compound, system, functional, remark, core-level N 1s binding-energy shift (relative to N bonded to 2 C and Si in gaseous SiH(NMe2)3) [eV], initial-state part of the N 1s shift (relative to N bonded to 2 C and Si in gaseous SiH(NMe2)3) [eV], final-state (screening) part of the N 1s shift (relative to N bonded to 2 C and Si in gaseous SiH(NMe2)3) [eV]
α-cristobalite SiO₂(101) surface with 4.9 single silanol groups per nm², "N atom (in C4H15HfN2O3Si; bonded to 2 C, Si and Hf) of the adsorbed product of the step Hf-O-H* + SiH(NMe2)3 → Hf-O-SiH(NMe2)2* + HNMe2 (earlier: HfCl4 binds at O-H and loses Cl as HCl, then H2O replaces the grafted group's Cl with OH, releasing HCl (three times)), coverage 0.61 per nm²", r2SCAN ΔSCF on r2SCAN+rVV10 geometries, not checked against measurements; the product may have lower forms, 1.09, 1.84, -0.75